Calculated properties

Ir (space group Fm-3m), Cu migration by the vacancy mechanism, on Ir's site, paired with a vacancy of Ir / optB86b-vdW on r2SCAN geometries (remark: not checked against measurements) / activation energy for migration in three dimensions 2.26 eV / E_saddle,max (solute hops) − E_min (solute–vacancy pair) 0.83 eV / vacancy–solute binding energy, positive for attraction -0.03 eV
Al3Os2 (space group I4/mmm), native osmium interstitial (Os(i)) / r2SCAN (remark: this method missed its lab check on diffusion in compounds; its lowest form is Os on Al's site plus Al interstitial; a lower path may exist; uses lower magnetic states in which it wasn't relaxed) / Em in the basal plane 0.67 eV / sum of defect formation energy and basal-plane migration barrier, stoichiometric crystal at 300 °C 7.37 eV / activation energy for basal migration, measured from the lowest-lying metastable configuration on the path 0.25 eV / saddle-point energy relative to the unreconstructed defect, in the basal plane 0.30 eV / activation energy for migration along [001] 0.99 eV / c-axis diffusion activation energy Q, E_f + Em, stoichiometric composition at 300 °C 7.69 eV
alpha-quartz O2Si, hafnium interstitial migration, path: the lowest for long-range travel along one line, charge +4 / r2SCAN (remark: depends on the cell's size; not checked against measurements) / migration barrier 1.07 eV
adatom of zirconium on the Zr-terminated (110) facet of Zr2Si in the CuAl2 structure, ideal cut, lowest-energy termination / RPBE (remark: the same calculation in r2SCAN missed its lab check on pure metals' adatoms; this ideal face wouldn't be stable in equilibrium) / migration barrier along [001] 0.90 eV / E_f + Em, diffusion ∥ [001], stoichiometric, 300 °C 1.98 eV / diffusion barrier Em perpendicular to [001] 0.90 eV / Ea of diffusion ⊥ [001], formation energy included, stoichiometric crystal at 300 °C 1.98 eV
diffusion of the Al vacancy along the coincidence interface of Al3Sc(111) with Ru(0001), matched at 3:13 surface cells, rotated by 16.1°, Ru strained by 2.7% and 2.7% / r2SCAN (remark: this method missed its lab check; an idealized interface) / migration barrier along [10-1] 0.71 eV / migration barrier along [-12-1] 0.71 eV / minimum migration barrier over directions, relative to the bulk value -0.35 eV / migration barrier in the easiest direction minus the bulk's, plus the segregation energy -0.38 eV
hexagonal La2O3, vacancy-assisted diffusion of substitutional tin on lanthanum sites, path: the lowest for long-range travel within one plane, charge -2 / r2SCAN (remark: not checked against measurements) / migration barrier 1.48 eV
Ta2N (space group P-31m), Ru migration by the interstitial mechanism / PBEsol on r2SCAN geometries (remark: not checked against measurements; a lower, disordered structure isn't counted) / barrier to migration parallel to the (001) plane 0.63 eV / activation energy for migration in three dimensions 1.49 eV / solution energy at the highest saddle point, relative to bulk Ru 7.45 eV
CoSi (space group P2_13), silicon-site vacancy (VSi) / PBEsol (remark: the same calculation in r2SCAN missed its lab check on diffusion in compounds) / migration barrier 1.02 eV / Ea of diffusion including the defect formation energy, stoichiometric compound at 300 °C 2.93 eV
4H-SiC (space group P63mc), Cu migration by the interstitial mechanism, path: the lowest for long-range travel, charge +1 / PBEsol (remark: not checked against measurements) / migration barrier 1.68 eV
W, carbon interstitial migration, path: the lowest for long-range travel / PBEsol / migration barrier 1.59 eV
Cu vacancy on Al-terminated C2/m CuAl(110), ideal cut, lowest-energy termination, cell with β = 125° / PBEsol (remark: the same calculation in r2SCAN missed its lab check on pure metals' adatoms; its lowest form is Al vacancy plus Al on Cu's site; a lower path may exist; a lower form of the defect may exist; may depend on the cell's size; this ideal face wouldn't be stable in equilibrium; the path runs obliquely to this direction) / migration barrier along [1-10] 1.21 eV / energy difference ΔE (saddle point minus unreconstructed defect) for the [1-10] migration path 0.49 eV / diffusion barrier Em perpendicular to [1-10] 1.21 eV / transition state energy ETS across [1-10] with the unreconstructed defect as the energy zero 0.49 eV
NNb2 (space group P-31m), vacancy-mediated migration of aluminum, on Nb's site, paired with a vacancy of Nb / RPBE on r2SCAN geometries (remark: not checked against measurements; activation energies built on it missed their lab check) / barrier to migration parallel to the (001) plane 2.90 eV / upper bound on the 3D migration barrier 3.30 eV / E_saddle,max (solute hops) − E_min (solute–vacancy pair) 1.20 eV
cubic CaF2, vacancy-assisted diffusion of substitutional chlorine on fluorine sites, path: the lowest for long-range travel, charge +1 / PBEsol (remark: not checked against measurements) / migration barrier 0.45 eV / activation volume for migration (positive when the barrier increases with pressure) 3.9 Å3 / rate of change of the diffusion barrier with equibiaxial tensile strain in the (001) plane, lowest value over orientations -49 meV/% / maximum ∂Em/∂ε_biax over orientations, (001) plane, tensile strain positive -1 meV/% / lower limit over orientations of the slope of hopping barrier versus tensile strain, uniaxial loading along [110] -55 meV/% / highest change in migration barrier per unit tensile strain over all orientations, uniaxial stress along [110] 30 meV/%
CMo2 (space group Pbcn), vacancy-mediated migration of nickel, on Mo's site, paired with a vacancy of Mo, axes a < c < b / PBEsol on r2SCAN geometries (remark: not checked against measurements; a lower path may be missing; activation energies built on it missed their lab check) / migration energy along [001] 2.80 eV / upper-bound migration barrier for diffusion in the (010) plane 2.94 eV / upper bound on the 3D migration barrier 3.04 eV / E_saddle,max (solute hops) − E_min (solute–vacancy pair) 1.69 eV
Rh, vacancy-assisted diffusion of substitutional tin on rhodium sites, path: the lowest for long-range travel / PBEsol / migration barrier 2.19 eV
CoSi2 (space group Fm-3m), aluminum interstitial migration / PBEsol on r2SCAN geometries (remark: not checked against measurements) / activation energy for migration in three dimensions 2.84 eV / solution energy at the highest saddle point, relative to bulk Al 3.82 eV
bixbyite In2O3 (space group Ia-3), La migration by the interstitial mechanism, path: the lowest for long-range travel, charge +3 / HSE06 (remark: not checked against measurements) / migration barrier 2.25 eV / activation volume for migration (positive when the barrier increases with pressure) 10.5 Å3 / rate of change of the diffusion barrier with equibiaxial tensile strain in the (001) plane, lowest value over orientations -196 meV/% / maximum ∂Em/∂ε_biax over orientations, (001) plane, tensile strain positive -6 meV/% / lower limit over orientations of the slope of hopping barrier versus tensile strain, uniaxial loading along [110] -114 meV/% / highest change in migration barrier per unit tensile strain over all orientations, uniaxial stress along [110] 69 meV/%
Rh adatom on the Al/Rh-terminated (110) surface of CsCl-type RhAl, ideal cut / PBEsol (remark: the same calculation in r2SCAN missed its lab check on pure metals' adatoms; uses lower magnetic states in which it wasn't relaxed) / migration barrier along [001] 0.84 eV / E_f + Em, diffusion ∥ [001], stoichiometric, 300 °C 3.02 eV / diffusion barrier Em perpendicular to [001] 0.84 eV / Ea of diffusion ⊥ [001], formation energy included, stoichiometric crystal at 300 °C 3.02 eV
NTi (space group Fm-3m), tungsten interstitial migration / HSE06 on r2SCAN geometries (remark: not checked against measurements; a hybrid on so coarse a k-mesh is unreliable in a metal) / activation energy for migration in three dimensions 1.40 eV
NTi2 (space group P4_2/mnm), nickel interstitial migration / HSE06 on r2SCAN geometries (remark: not checked against measurements; a hybrid on so coarse a k-mesh is unreliable in a metal) / migration energy along [001] 0.55 eV
C2SiTi3 (space group P6_3/mmc), vacancy-mediated migration of copper, on Si's site, paired with a vacancy of Si / RPBE on r2SCAN geometries (remark: not checked against measurements; activation energies built on it missed their lab check) / barrier to migration parallel to the (001) plane 0.77 eV / E_saddle,max (solute hops) − E_min (solute–vacancy pair) 0.47 eV
AlN2Ti (space group I4_1/amd), vacancy-assisted diffusion of substitutional copper on nitrogen sites, an ordered alloy / PBEsol on r2SCAN geometries (remark: not checked against measurements; activation energies built on it missed their lab check) / activation energy for migration in three dimensions 3.33 eV / E_saddle,max (solute hops) − E_min (solute–vacancy pair) 1.54 eV
Si vacancy on Si-terminated W5Si3-type W5Si3(100), ideal cut, lowest-energy termination / PBEsol (remark: the same calculation in r2SCAN missed its lab check on pure metals' adatoms) / migration barrier along [001] 1.63 eV / E_f + Em, diffusion ∥ [001], stoichiometric, 300 °C 2.19 eV / migration barrier along [001] relative to the lowest metastable state on the path 0.82 eV / diffusion barrier Em perpendicular to [001] 2.24 eV / Ea of diffusion ⊥ [001], formation energy included, stoichiometric crystal at 300 °C 2.80 eV
cubic Y2O3 (space group Ia-3), Si migration by the vacancy mechanism, path: the lowest for long-range travel, on Y's site, paired with a vacancy of Y, charge -2 / PBEsol (remark: not checked against measurements) / migration barrier 2.50 eV
HfN (space group Fm-3m), silicon interstitial migration / PBEsol on r2SCAN geometries (remark: not checked against measurements) / activation energy for migration in three dimensions 3.16 eV / solution energy at the highest saddle point, relative to bulk Si 10.68 eV / E_int − E_min, with E_int for the true interstitial and E_min for the lowest-energy form, on a host site 3.05 eV / activation energy for migration as a true interstitial, with no stop on a host atom's site 0.37 eV
YSi (space group Cmcm), Y on Si's site paired with one Si vacancy / PBEsol (remark: the same calculation in r2SCAN missed its lab check on diffusion in compounds; a lower path may exist) / Em along b 4.19 eV / activation energy for diffusion along b (formation + migration), stoichiometric crystal at 300 °C 9.59 eV
diffusion of the Si vacancy along the coincidence interface of Si-terminated CoSi2(111) with N-terminated WC-type TaN(0001), matched at 7:12 surface cells, rotated by 10.9°, TaN strained by -2.2% and -2.2% / PBEsol (remark: the same calculation in r2SCAN missed its lab check; an idealized interface; a lower structure may exist; the clean interface may be only metastable) / migration barrier along [-101] 2.49 eV / migration barrier along [1-21] 2.49 eV / minimum migration barrier over directions, relative to the bulk value 0.76 eV / migration barrier in the easiest direction minus the bulk's, plus the segregation energy -0.92 eV
CNTi2 (space group I4_1/amd), vacancy-assisted diffusion of substitutional aluminum on titanium sites, an ordered alloy / PBEsol on r2SCAN geometries (remark: not checked against measurements; activation energies built on it missed their lab check) / activation energy for migration in three dimensions 4.37 eV / E_saddle,max (solute hops) − E_min (solute–vacancy pair) 2.60 eV
the Ti adatom on Al-terminated D022 Al3Ti(103), ideal cut, lowest-energy termination / RPBE (remark: the same calculation in r2SCAN missed its lab check on pure metals' adatoms; its lowest form is Ti on Al's site plus Al adatom; uses lower magnetic states in which it wasn't relaxed; this ideal face wouldn't be stable in equilibrium) / migration barrier along [010] 1.17 eV / E_f + Em, diffusion ∥ [010], stoichiometric, 300 °C 2.04 eV / energy difference ΔE (saddle point minus unreconstructed defect) for the [010] migration path 0.67 eV
Ge, chlorine interstitial migration, path: the lowest for long-range travel, charge +1 / DD-r2SCAN / migration barrier 1.72 eV
Al vacancy on Al/Y-terminated D019 Al3Y(10-10), ideal cut, lowest-energy termination / PBEsol (remark: the same calculation in r2SCAN missed its lab check on pure metals' adatoms; a lower path may exist) / diffusion barrier Em perpendicular to [001] 2.57 eV / Ea of diffusion ⊥ [001], formation energy included, stoichiometric crystal at 300 °C 3.67 eV / diffusion barrier across [001] measured from the lowest-energy metastable state on the pathway 1.98 eV
Ru monovacancy diffusion within the plane of the Σ3(111)[1-10] STGB in RuAl (CsCl prototype) / r2SCAN (remark: not checked against measurements) / migration barrier along [1-10] 1.96 eV / migration barrier along [11-2] 1.96 eV / minimum migration barrier over directions, relative to the bulk value -0.15 eV / migration barrier in the easiest direction minus the bulk's, plus the segregation energy -0.81 eV